Simulation summary

Formula & Space group & System & Theory & Defect's donor level, below the conduction-band bottom [eV] & Defect's deepest level, from the nearer band edge [eV] \\
\hline
Sb$_{8}$Se$_{9}$S$_{3}$ & P$\bar{1}$, No. 2 & nickel in an interstitial position & r2SCAN+rVV10, against HSE06's band edges & 0.77 & 0.71 \\